Relaxed structures from a DFT study of the etch step (*Si)SiF3 + F(g) → *Si• + SiF4(g) (F• breaking the last Si-Si back bond; once the site has reacted with 2 F2) on Si0.5Ge0.5(100)-(2×1), with one F on each dimer atom

They can include metastable forms and reference structures, such as a clean host or a free molecule. Learned potentials proposed many of the starting structures, and made any amorphous part.

A slab (F12Ge28H16Si28), relaxed in r2SCAN+rVV10 with the first 32 atoms held:
84
Lattice="11.0667 0 0 0 11.0667 0 0 0 22.5" pbc="T T F"
H 3.598 0.842 6.015
H 9.121 0.841 6.005
H 4.704 1.916 6.021
H 10.257 1.954 6.036
H 0.807 3.582 6.037
H 6.372 3.599 6.016
H 1.93 4.685 6.029
H 7.483 4.721 6.046
H 9.133 6.326 6.044
H 3.584 6.371 6
H 4.724 7.489 6.036
H 10.237 7.505 6.044
H 0.831 9.102 6.049
H 6.342 9.119 6.042
H 1.928 10.234 6.016
H 7.467 10.225 6.018
Ge 2.767 0 6.959
Ge 8.3 0 6.959
Si 0 2.767 6.959
Ge 5.533 2.767 6.959
Ge 2.767 5.533 6.959
Si 8.3 5.533 6.959
Si 0 8.3 6.959
Si 5.533 8.3 6.959
Si 1.383 1.383 8.343
Ge 6.917 1.383 8.343
Si 4.15 4.15 8.343
Ge 9.683 4.15 8.343
Si 1.383 6.917 8.343
Si 6.917 6.917 8.343
Ge 4.15 9.683 8.343
Ge 9.683 9.683 8.343
Si 2.741 2.789 9.665
Ge 5.532 5.529 9.729
Si 0.034 5.556 9.679
Ge 2.745 8.279 9.745
Si 8.277 8.298 9.689
Si 5.539 11.05 9.734
Ge -0.001 0.036 9.766
Ge 8.329 2.731 9.783
Ge 4.08 1.356 11.048
Si 1.406 4.197 11.022
Ge 9.68 6.922 11.035
Si 6.927 4.138 11.062
Si 1.378 9.681 11.085
Si 9.726 1.4 11.22
Ge 4.156 6.931 11.217
Ge 6.946 9.675 11.151
Ge 5.539 2.743 12.399
Si 0.057 2.896 12.404
Si 8.271 5.529 12.355
Ge 0.021 8.325 12.478
Si 2.681 11.023 12.458
Ge 2.734 5.466 12.591
Si 5.559 8.326 12.587
Ge 8.368 11.051 12.659
Si 1.41 1.52 13.724
Ge 9.661 4.207 13.805
Si 6.883 6.772 13.793
Si 4.146 9.77 13.846
Ge 6.838 1.375 13.961
Ge 4.22 4.075 13.957
Ge 1.267 6.862 13.985
Si 9.694 9.536 13.988
F 0.125 1.019 14.609
Ge 8.68 7.651 15.036
Ge 3.249 2.182 15.121
Ge 7.784 3.306 15.077
Si 6.044 5.047 15.126
Si 4.999 0.443 15.164
Si 10.468 5.973 15.176
Ge 2.976 8.144 15.162
F 4.228 6.887 15.253
F 1.419 10.309 15.668
Si 10.924 10.036 15.918
F 8.149 8.182 16.615
F 5.35 0.009 16.654
F 2.723 2.586 16.73
F 8.3 2.938 16.699
F 5.847 5.363 16.669
F 10.806 5.53 16.662
F 10.975 8.658 16.705
F 10.346 0.045 16.894
F 2.818 8.415 16.851

A slab (F12Ge28H16Si28), relaxed in r2SCAN+rVV10 with the first 32 atoms held:
84
Lattice="11.0667 0 0 0 11.0667 0 0 0 22.5" pbc="T T F"
H 3.598 0.842 6.015
H 9.121 0.841 6.005
H 4.704 1.916 6.021
H 10.257 1.954 6.036
H 0.807 3.582 6.037
H 6.372 3.599 6.016
H 1.93 4.685 6.029
H 7.483 4.721 6.046
H 9.133 6.326 6.044
H 3.584 6.371 6
H 4.724 7.489 6.036
H 10.237 7.505 6.044
H 0.831 9.102 6.049
H 6.342 9.119 6.042
H 1.928 10.234 6.016
H 7.467 10.225 6.018
Ge 2.767 0 6.959
Ge 8.3 0 6.959
Si 0 2.767 6.959
Ge 5.533 2.767 6.959
Ge 2.767 5.533 6.959
Si 8.3 5.533 6.959
Si 0 8.3 6.959
Si 5.533 8.3 6.959
Si 1.383 1.383 8.343
Ge 6.917 1.383 8.343
Si 4.15 4.15 8.343
Ge 9.683 4.15 8.343
Si 1.383 6.917 8.343
Si 6.917 6.917 8.343
Ge 4.15 9.683 8.343
Ge 9.683 9.683 8.343
Si 2.73 2.788 9.678
Si 0.049 5.522 9.723
Ge 5.536 5.536 9.728
Ge 2.749 8.288 9.746
Si 8.281 8.285 9.677
Si 5.505 11.065 9.691
Ge 0.008 0.041 9.767
Ge 8.342 2.743 9.78
Ge 4.1 1.374 11.039
Ge 6.836 9.625 11.044
Si 1.361 4.088 11.121
Si 6.962 4.172 11.056
Ge 9.707 6.949 11.052
Si 1.414 9.717 11.091
Si 9.713 1.387 11.217
Ge 4.144 6.923 11.216
Ge 5.551 2.795 12.365
Si 8.32 5.542 12.376
Ge 8.201 11.039 12.444
Ge 0.021 8.422 12.496
Si 2.763 11.03 12.466
Si 0.045 2.731 12.601
Ge 2.704 5.474 12.569
Si 5.562 8.304 12.602
Si 6.99 6.837 13.822
Si 9.514 9.664 13.826
Si 1.52 1.357 13.906
Ge 6.86 1.407 13.886
Ge 4.293 4.198 13.902
Ge 9.69 4.225 13.865
Si 4.2 9.791 13.88
Ge 1.286 6.916 13.955
F 9.97 10.921 14.772
Si 5.068 0.508 15.15
Ge 3.398 2.311 15.054
Ge 7.792 3.312 15.074
Si 6.107 5.104 15.123
Ge 8.779 7.774 15.096
Si 10.524 6.034 15.185
Ge 2.992 8.149 15.162
F 4.272 6.922 15.255
F 0.753 9.641 15.659
Si 1.037 0.142 15.864
F 2.45 0.063 16.59
F 5.466 0.096 16.632
F 2.807 2.788 16.629
F 8.25 2.881 16.698
F 5.88 5.388 16.668
F 10.865 5.632 16.684
F 8.25 8.218 16.694
F 0.039 0.762 16.895
F 2.773 8.365 16.852

A slab (F12Ge28H16Si28), relaxed in r2SCAN+rVV10 with the first 32 atoms held:
84
Lattice="11.0667 0 0 0 11.0667 0 0 0 25" pbc="T T F"
H 3.598 0.842 6.015
H 9.121 0.841 6.005
H 4.704 1.916 6.021
H 10.257 1.954 6.036
H 0.807 3.582 6.037
H 6.372 3.599 6.016
H 1.93 4.685 6.029
H 7.483 4.721 6.046
H 9.133 6.326 6.044
H 3.584 6.371 6
H 4.724 7.489 6.036
H 10.237 7.505 6.044
H 0.831 9.102 6.049
H 6.342 9.119 6.042
H 1.928 10.234 6.016
H 7.467 10.225 6.018
Ge 2.767 0 6.959
Ge 8.3 0 6.959
Si 0 2.767 6.959
Ge 5.533 2.767 6.959
Ge 2.767 5.533 6.959
Si 8.3 5.533 6.959
Si 0 8.3 6.959
Si 5.533 8.3 6.959
Si 1.383 1.383 8.343
Ge 6.917 1.383 8.343
Si 4.15 4.15 8.343
Ge 9.683 4.15 8.343
Si 1.383 6.917 8.343
Si 6.917 6.917 8.343
Ge 4.15 9.683 8.343
Ge 9.683 9.683 8.343
Si 2.741 2.789 9.665
Ge 5.532 5.529 9.728
Si 0.034 5.555 9.679
Ge 2.746 8.279 9.745
Si 8.278 8.298 9.689
Si 5.539 11.05 9.734
Ge -0.001 0.036 9.766
Ge 8.329 2.731 9.783
Ge 4.079 1.356 11.049
Si 1.407 4.197 11.022
Ge 9.68 6.922 11.035
Si 6.927 4.138 11.062
Si 1.379 9.681 11.084
Si 9.726 1.401 11.22
Ge 4.157 6.931 11.217
Ge 6.946 9.675 11.15
Ge 5.54 2.743 12.399
Si 0.057 2.895 12.404
Si 8.271 5.529 12.355
Ge 0.022 8.324 12.477
Si 2.68 11.023 12.46
Ge 2.734 5.467 12.591
Si 5.56 8.326 12.587
Ge 8.368 11.051 12.658
Si 1.41 1.521 13.726
Ge 9.661 4.208 13.804
Si 6.884 6.773 13.793
Si 4.147 9.771 13.845
Ge 6.839 1.375 13.96
Ge 4.222 4.076 13.956
Ge 1.269 6.863 13.985
Si 9.696 9.537 13.986
F 0.126 1.023 14.616
Ge 8.682 7.653 15.035
Ge 3.251 2.183 15.12
Ge 7.785 3.306 15.077
Si 6.045 5.047 15.126
Si 5 0.444 15.163
Si 10.469 5.973 15.175
Ge 2.978 8.144 15.161
F 4.23 6.887 15.254
F 1.422 10.309 15.665
Si 10.927 10.032 15.916
F 8.153 8.183 16.614
F 5.351 0.01 16.653
F 2.726 2.587 16.73
F 8.301 2.938 16.699
F 5.849 5.362 16.669
F 10.804 5.533 16.662
F 10.984 8.65 16.697
F 10.349 0.034 16.898
F 2.822 8.418 16.85

A slab (F12Ge28H16Si28), relaxed in r2SCAN+rVV10 with the first 32 atoms held:
84
Lattice="11.0667 0 0 0 11.0667 0 0 0 25" pbc="T T F"
H 3.6 0.84 6.01
H 9.12 0.84 6.01
H 4.7 1.92 6.02
H 10.26 1.95 6.04
H 0.81 3.58 6.04
H 6.37 3.6 6.02
H 1.93 4.68 6.03
H 7.48 4.72 6.05
H 9.13 6.33 6.04
H 3.58 6.37 6
H 4.72 7.49 6.04
H 10.24 7.5 6.04
H 0.83 9.1 6.05
H 6.34 9.12 6.04
H 1.93 10.23 6.02
H 7.47 10.22 6.02
Ge 2.77 0 6.96
Ge 8.3 0 6.96
Si 0 2.77 6.96
Ge 5.53 2.77 6.96
Ge 2.77 5.53 6.96
Si 8.3 5.53 6.96
Si 0 8.3 6.96
Si 5.53 8.3 6.96
Si 1.38 1.38 8.34
Ge 6.92 1.38 8.34
Si 4.15 4.15 8.34
Ge 9.68 4.15 8.34
Si 1.38 6.92 8.34
Si 6.92 6.92 8.34
Ge 4.15 9.68 8.34
Ge 9.68 9.68 8.34
Si 2.723 2.803 9.658
Si 0.035 5.535 9.727
Ge 5.538 5.53 9.723
Ge 2.74 8.278 9.743
Si 8.283 8.288 9.686
Si 5.551 11.048 9.683
Ge 11.061 0.039 9.761
Ge 8.329 2.736 9.79
Ge 4.17 1.424 10.952
Si 1.349 4.094 11.113
Si 6.952 4.174 11.072
Ge 9.7 6.966 11.077
Ge 6.89 9.645 11.093
Si 1.407 9.72 11.074
Si 9.692 1.367 11.227
Ge 4.139 6.907 11.208
Si 2.848 0.003 12.299
Ge 5.537 2.805 12.399
Si 8.298 5.546 12.391
Ge 0.022 8.439 12.517
Si 0.025 2.724 12.571
Ge 2.69 5.464 12.578
Si 5.556 8.296 12.575
Ge 8.258 11.026 12.577
Si 1.565 1.309 13.74
Si 6.889 6.787 13.829
Si 4.184 9.804 13.774
Ge 6.822 1.406 13.933
Ge 9.654 4.192 13.863
Ge 1.257 6.904 13.948
Ge 4.181 4.112 13.963
Si 9.574 9.613 13.98
F 0.939 0.07 14.607
Ge 3.289 2.184 15.131
Ge 7.735 3.333 15.102
Si 6.002 5.071 15.139
Ge 8.706 7.671 15.064
Ge 2.859 8.312 15.082
Si 5.025 0.443 15.153
Si 10.496 5.993 15.168
F 10.104 1.42 15.555
F 4.071 7.186 15.678
Si 9.781 10.96 15.876
F 8.295 11.005 16.414
F 2.242 9.049 16.515
F 5.363 11.027 16.627
F 2.728 2.579 16.729
F 5.778 5.395 16.676
F 10.852 5.611 16.669
F 8.297 8.119 16.701
F 8.127 3.007 16.766
F 10.729 10.471 17.018

A slab (F9Ge28H16Si27, net moment 1 μB), relaxed in r2SCAN+rVV10 with the first 32 atoms held:
80
Lattice="11.0667 0 0 0 11.0667 0 0 0 25" pbc="T T F"
H 3.6 0.84 6.01
H 9.12 0.84 6.01
H 4.7 1.92 6.02
H 10.26 1.95 6.04
H 0.81 3.58 6.04
H 6.37 3.6 6.02
H 1.93 4.68 6.03
H 7.48 4.72 6.05
H 9.13 6.33 6.04
H 3.58 6.37 6
H 4.72 7.49 6.04
H 10.24 7.5 6.04
H 0.83 9.1 6.05
H 6.34 9.12 6.04
H 1.93 10.23 6.02
H 7.47 10.22 6.02
Ge 2.77 0 6.96
Ge 8.3 0 6.96
Si 0 2.77 6.96
Ge 5.53 2.77 6.96
Ge 2.77 5.53 6.96
Si 8.3 5.53 6.96
Si 0 8.3 6.96
Si 5.53 8.3 6.96
Si 1.38 1.38 8.34
Ge 6.92 1.38 8.34
Si 4.15 4.15 8.34
Ge 9.68 4.15 8.34
Si 1.38 6.92 8.34
Si 6.92 6.92 8.34
Ge 4.15 9.68 8.34
Ge 9.68 9.68 8.34
Si 2.731 2.793 9.663
Si 0.042 5.524 9.696
Ge 5.54 5.53 9.723
Ge 2.749 8.28 9.742
Si 8.275 8.295 9.684
Si 5.534 11.055 9.713
Ge 11.064 0.04 9.762
Ge 8.329 2.741 9.789
Ge 4.108 1.388 11.019
Ge 9.678 6.912 11.018
Si 1.379 4.129 11.083
Si 6.938 4.163 11.077
Si 1.389 9.695 11.069
Ge 6.917 9.669 11.119
Si 9.716 1.397 11.222
Ge 4.162 6.923 11.211
Ge 5.536 2.781 12.405
Si 8.28 5.554 12.387
Ge 11.056 8.36 12.435
Si 2.735 11.047 12.4
Si 0.043 2.801 12.527
Ge 2.725 5.468 12.573
Si 5.572 8.318 12.589
Ge 8.329 11.05 12.607
Si 1.462 1.39 13.807
Ge 9.664 4.228 13.849
Si 4.172 9.801 13.799
Ge 6.848 1.401 13.942
Si 6.946 6.848 13.853
Ge 1.264 6.898 13.909
Si 9.691 9.6 13.915
Ge 4.221 4.126 13.969
F 0.515 0.524 14.788
Si 5.028 0.456 15.149
Ge 3.291 2.204 15.132
Ge 7.768 3.333 15.093
Si 6.05 5.102 15.146
Ge 8.785 7.751 15.106
Ge 2.834 8.307 15.086
Si 10.523 6.014 15.171
F 4.002 7.187 15.765
F 2.133 9.086 16.461
F 5.388 11.051 16.625
F 2.787 2.604 16.749
F 8.24 2.954 16.726
F 5.812 5.411 16.684
F 10.904 5.594 16.657
F 8.269 8.165 16.716
